DFT results

NbMo3Se7Te (space group P3m1, No. 156) was studied in DFT (LDA), where its density of states within about 0.4 eV of the Fermi energy equals 0.263 states/eV per atom.
Hf6MoCo5 (space group Immm, No. 71) was studied in DFT (r2SCAN), where its density of states within about 0.4 eV of the Fermi energy equals 0.486 states/eV per atom, its electron spin polarization in an energy window around EF equals 47.20 % and its maximum spin magnetic moment on a single atom equals 1.326 μB.
Within DFT (r2SCAN), Ti2MnFe (space group Pm-3m, No. 221) (remark: doubtful) is found to have a density of states within about 0.4 eV of the Fermi energy of 0.616 states/eV per atom, an electron spin polarization in an energy window around EF of -59.11 %, a Hill-averaged shear modulus GH of 82.07 GPa, a VRH Young's modulus of 183.0 GPa, a maximum zone-centre vibrational frequency of the computational cell of 312.4 1/cm and a maximum spin magnetic moment on a single atom of 1.963 μB.
Within OFR2, SnTiSe4 (space group P-42c, No. 112) (at 3 gigapascals) is found to have a density of states within about 0.4 eV of the Fermi energy of 0.214 states/eV per atom.